gas-phase reaction HfI4 + Si(NH2)4 → Hf(NH2)I3 + SiI(NH2)3, second reactant: a molecular model of an amino group; surface modeled: silicon nitride | transition-state theory with Eckart tunneling on ωB97M-V//ωB97X-D3(BJ) (remark: not checked against measurements; the pair has a much lower bound form, so the molecule may stay on the site instead; another of the model's groups binds in the highest saddle, which may lie too low; overstated, as the saddle lies below the reactants; the pair may be trapped as a complex) | decadic logarithm of the reaction rate constant in cm³ per molecule per second at 100 °C in the high-pressure limit: -10.7 | decadic logarithm of the reaction rate constant in cm³ per molecule per second at 200 °C in the high-pressure limit: -10.3 | decadic logarithm of the reaction rate constant in cm³ per molecule per second at 300 °C in the high-pressure limit: -11.1 | decadic logarithm of the reaction rate constant in cm³ per molecule per second at 400 °C in the high-pressure limit: -11.8
bimolecular gas-phase insertion step SiH2 + SiCl(CH3)3 → CH3SiH2SiCl(CH3)CH3 | transition-state theory with Eckart tunneling on r2SCAN-D4//ωB97X-D3(BJ) (remark: the same calculation in ωB97M-V missed its lab check on rates; may be far slower at low pressure) | decadic logarithm of the reaction rate constant in cm³ per molecule per second at 100 °C in the high-pressure limit: -15.3 | decadic logarithm of the reaction rate constant in cm³ per molecule per second at 200 °C in the high-pressure limit: -15.1 | decadic logarithm of the reaction rate constant in cm³ per molecule per second at 300 °C in the high-pressure limit: -14.9 | decadic logarithm of the reaction rate constant in cm³ per molecule per second at 400 °C in the high-pressure limit: -14.7
gas-phase reaction MoO2Cl2 + C6H5OH → MoO2(OC6H5)Cl + HCl, second reactant: a molecular model of a phenolic hydroxyl; surface modeled: an oxidised carbon mask, or a resist | transition-state theory with Eckart tunneling on PBE0-D3(BJ)//ωB97X-D3(BJ) (remark: not checked against measurements) | decadic logarithm of the reaction rate constant in cm³ per molecule per second at 100 °C in the high-pressure limit: -20.7 | decadic logarithm of the reaction rate constant in cm³ per molecule per second at 200 °C in the high-pressure limit: -19.6 | decadic logarithm of the reaction rate constant in cm³ per molecule per second at 300 °C in the high-pressure limit: -18.9 | decadic logarithm of the reaction rate constant in cm³ per molecule per second at 400 °C in the high-pressure limit: -18.3
gas-phase ligand-exchange reaction GaF3 + AlH3 → GaHF2 + AlH2F | transition-state theory with Eckart tunneling on CCSD(T)//ωB97X-D3(BJ) (remark: not checked against measurements; in ωB97M-V at 300 °C it's limited by collisions, so only an upper bound; overstated, as the saddle lies below the reactants; the pair may be trapped as a complex; its basis overbinds saddles with such heavy atoms, so the barrier is probably too low) | decadic logarithm of the reaction rate constant in cm³ per molecule per second at 100 °C in the high-pressure limit: -9.3 | decadic logarithm of the reaction rate constant in cm³ per molecule per second at 200 °C in the high-pressure limit: -9.3 | decadic logarithm of the reaction rate constant in cm³ per molecule per second at 300 °C in the high-pressure limit: -9.3 | decadic logarithm of the reaction rate constant in cm³ per molecule per second at 400 °C in the high-pressure limit: -9.2
gas-phase abstraction pathway from ZnCl2 + SiH3 to ZnCl + SiH3Cl | transition-state theory with Eckart tunneling on r2SCAN-D4//ωB97X-D3(BJ) | decadic logarithm of the reaction rate constant in cm³ per molecule per second at 100 °C in the high-pressure limit: -12.4 | decadic logarithm of the reaction rate constant in cm³ per molecule per second at 200 °C in the high-pressure limit: -12.4 | decadic logarithm of the reaction rate constant in cm³ per molecule per second at 300 °C in the high-pressure limit: -12.3 | decadic logarithm of the reaction rate constant in cm³ per molecule per second at 400 °C in the high-pressure limit: -12.2
gas-phase ligand exchange Rh(acac)(cod) + SiH2Cl2 → Rh(cod)Cl + SiH2ClOC(CH3)(CHC(CH3)(O)), acac: acetylacetonate, cod: 1,5-cyclooctadiene | transition-state theory with Eckart tunneling on ωB97M-V//ωB97X-D3(BJ) (remark: not checked against measurements) | decadic logarithm of the reaction rate constant in cm³ per molecule per second at 100 °C in the high-pressure limit: -22.8 | decadic logarithm of the reaction rate constant in cm³ per molecule per second at 200 °C in the high-pressure limit: -21.3 | decadic logarithm of the reaction rate constant in cm³ per molecule per second at 300 °C in the high-pressure limit: -20.3 | decadic logarithm of the reaction rate constant in cm³ per molecule per second at 400 °C in the high-pressure limit: -19.5
the gas-phase abstraction SiH2I2 + Cl → SiHI2 + HCl | transition-state theory with Eckart tunneling on CCSD(T)//ωB97X-D3(BJ) (remark: this method's rates of abstraction were about tenfold off measurements; a lower saddle may exist; overstated, as the saddle lies below the reactants; its basis overbinds saddles with such heavy atoms, so the barrier is probably too low) | decadic logarithm of the reaction rate constant in cm³ per molecule per second at 100 °C in the high-pressure limit: -11.5 | decadic logarithm of the reaction rate constant in cm³ per molecule per second at 200 °C in the high-pressure limit: -11.5 | decadic logarithm of the reaction rate constant in cm³ per molecule per second at 300 °C in the high-pressure limit: -11.5 | decadic logarithm of the reaction rate constant in cm³ per molecule per second at 400 °C in the high-pressure limit: -11.4
gas-phase reaction HfCp2Cl2 + SiH(OSiH3)3 → Hf(Si(OSiH3)3)Cp2Cl + HCl, second reactant: a molecular model of a hydride; surface modeled: silica | transition-state theory with Eckart tunneling on PW6B95-D3(BJ)//ωB97X-D3(BJ) (remark: not checked against measurements) | decadic logarithm of the reaction rate constant in cm³ per molecule per second at 100 °C in the high-pressure limit: -42.4 | decadic logarithm of the reaction rate constant in cm³ per molecule per second at 200 °C in the high-pressure limit: -37.0 | decadic logarithm of the reaction rate constant in cm³ per molecule per second at 300 °C in the high-pressure limit: -33.4 | decadic logarithm of the reaction rate constant in cm³ per molecule per second at 400 °C in the high-pressure limit: -30.8
the gas-phase protolysis BCl3 + HN(CH3)2 → BCl2N(CH3)2 + HCl | transition-state theory with Eckart tunneling on CCSD(T)//ωB97X-D3(BJ) (remark: the same calculation in ωB97M-V missed its lab check on rates; overstated, as the saddle lies below the reactants) | decadic logarithm of the reaction rate constant in cm³ per molecule per second at 100 °C in the high-pressure limit: -13.8 | decadic logarithm of the reaction rate constant in cm³ per molecule per second at 200 °C in the high-pressure limit: -13.9 | decadic logarithm of the reaction rate constant in cm³ per molecule per second at 300 °C in the high-pressure limit: -14.0 | decadic logarithm of the reaction rate constant in cm³ per molecule per second at 400 °C in the high-pressure limit: -14.0
the gas-phase protolysis MoOCl4 + N2H4 → MoO(NH2NH)Cl3 + HCl | transition-state theory with Eckart tunneling on CCSD(T)//ωB97X-D3(BJ) (remark: the same calculation in ωB97M-V missed its lab check on rates; overstated, as the saddle lies below the reactants; its basis overbinds saddles with such heavy atoms, so the barrier is probably too low) | decadic logarithm of the reaction rate constant in cm³ per molecule per second at 100 °C in the high-pressure limit: -9.8 | decadic logarithm of the reaction rate constant in cm³ per molecule per second at 200 °C in the high-pressure limit: -10.8 | decadic logarithm of the reaction rate constant in cm³ per molecule per second at 300 °C in the high-pressure limit: -11.4 | decadic logarithm of the reaction rate constant in cm³ per molecule per second at 400 °C in the high-pressure limit: -11.8
gas-phase abstraction pathway from GeH4 + H to GeH3 + H2 | transition-state theory with Eckart tunneling on PW6B95-D3(BJ)//ωB97X-D3(BJ) | decadic logarithm of the reaction rate constant in cm³ per molecule per second at 100 °C in the high-pressure limit: -10.3 | decadic logarithm of the reaction rate constant in cm³ per molecule per second at 200 °C in the high-pressure limit: -10.2 | decadic logarithm of the reaction rate constant in cm³ per molecule per second at 300 °C in the high-pressure limit: -10.0 | decadic logarithm of the reaction rate constant in cm³ per molecule per second at 400 °C in the high-pressure limit: -9.9
the gas-phase ligand exchange Ir(acac)(CO)2 + AlCl3 → IrCl(CO)2 + Al(acac)Cl2, acac: acetylacetonate | transition-state theory with Eckart tunneling on ωB97M-V//ωB97X-D3(BJ) (remark: not checked against measurements; in ωB97M-V at 300 °C it's limited by collisions, so only an upper bound; overstated, as the saddle lies below the reactants) | decadic logarithm of the reaction rate constant in cm³ per molecule per second at 100 °C in the high-pressure limit: -9.6 | decadic logarithm of the reaction rate constant in cm³ per molecule per second at 200 °C in the high-pressure limit: -9.6 | decadic logarithm of the reaction rate constant in cm³ per molecule per second at 300 °C in the high-pressure limit: -9.6 | decadic logarithm of the reaction rate constant in cm³ per molecule per second at 400 °C in the high-pressure limit: -9.6